PBEsol ΔSCF on r²SCAN+rVV10 geometries run on OH-terminated m-ZrO₂(1̄11) (4.5 bridging OH nm⁻²), surface Zr atom (bonded to 7 O and H; 1.7 Å below the adsorbate-free surface's top heavy atom) beside intact adsorbed trisilylamine, coverage 0.75 per nm² (remark: its lab check passed, but had no case like this; its calibration, in a metal, may not carry over; less sure for a transition metal in a compound) finished: binding energy Eb of the zirconium 3d5/2 level with respect to the vacuum level of the surface without adsorbates (calibrated to one measured line) = 185.87 eV